Calculations on orthorhombic SrZn₂O₃ [Immm] (-4.5% biaxial strain in the (001) plane, other dimensions held) with RS-DDH yield a calculated energy band gap of 3.57 eV. Calculations on orthorhombic Ag₂PbS₂Te [Imm2] with DFT (PBEsol) yield a formation energy per atom of -0.06 eV atom⁻¹. Calculations on LaAuSe2 [Pnnm] (-4.5% biaxial strain in the (010) plane) with WC yield an energy relative to the unstrained structure of 13.87 meV/atom and a direction-averaged in-plane stress σip (positive for tension) of -1.844 GPa. Calculations on rhombohedral vanadium disulfide [R3m] (-1.2% uniaxial strain along [1-100]) with r2SCAN+D3(BJ) yield a lattice parameter a of 3.144 Å, a lattice parameter c of 17.99 Å, a ρ of 3.693 g cm⁻³, an average distance from each atom to its closest neighbor of 2.340 Å, a distance from sulfur to the closest atom in its first coordination shell of 2.339 Å and a distance from sulfur to the furthest atom in its first coordination sphere of 2.353 Å.